Task: estimate the DFT-LDA result for Mg2Mn2SiGe [Imma] (remark: not the ground state).
Answer: density of states within about 0.4 eV of the Fermi level 0.660 states/eV per atom, spin polarisation near the Fermi level -11.74 % and largest spin moment on one atom 2.744 μB

Task: estimate the PET-OMat-S (machine-learned potential) result for Cr2RhAu5 [I4/mmm].
Answer: shear modulus (Hill average) 36.21 GPa, Young's modulus (Hill average) 98.94 GPa, elastic constant C11 168.7 GPa, elastic constant C12 89.61 GPa, elastic constant C13 110.5 GPa and elastic constant C33 149.5 GPa

Q: What does r2SCAN+rVV10+SOC give for In4GeSb2Te [I-42m]?
A: The volume is 33.5 Å³ per atom.

Q: What does r2SCAN+rVV10 give for vanadium tetraphosphide [C2/c] (-0.8% (100) biaxial strain)?
A: The density of states within about 0.2 eV of the Fermi level is 0.440 states/eV per atom.